carbon interstitial close to the amorphous Al2O3/amorphous InGaZn4O7 interface, 3.5 Å into the amorphous InGaZn4O7 from interface 2, bonded to 3 O at charge +4, bonded to 1 In + 2 O at charge +2
functional: hybrid DFT (HSE06)
remark: one site in one model; shallow levels aren't counted; includes a wider rearrangement of the stack
stable charge with the Fermi level at the VBM of amorphous InGaZn4O7: 4 e
stable charge with the Fermi level at the CBM of amorphous InGaZn4O7: 2 e